With v2-sregTM, we obtain for tetragonal Ca2LaAlN in No. 123 an average DOS within approximately ±0.4 eV of the Fermi level of 0.794 states/eV per atom.
Calculations on hexagonal Zr5AgSn3 in No. 193 with OFR2 yield an average DOS within approximately ±0.4 eV of the Fermi level of 0.738 states/eV per atom.
With HSEsol, we obtain for a neutral O interstitial in WMo2Al in P42/mmc (32-atom cell) an average DOS within approximately ±0.4 eV of the Fermi level of 0.362 states/eV per atom.
With hybrid DFT (HSE06), we obtain for ytterbium replacing yttrium (site 1 of 2) in tetragonal YSi3 in No. 139 (1 in 8) an average DOS within approximately ±0.4 eV of the Fermi level of 0.286 states/eV per atom.